Formula	Case	Theory	Remark	Thermodynamic transition level ε(+1/0) relative to the valence band maximum of amorphous InGaZnO4 [eV]
Al_Ga with added F near the a-HfO2/a-InGaZnO4 interface	2.9 Å into the a-InGaZnO4 from interface 1	HISS	one site in one model; a metastable level in HSE06; involves a charge at which the stack's own anions bond to each other; the same calculation in HSE06 missed its lab check	2.42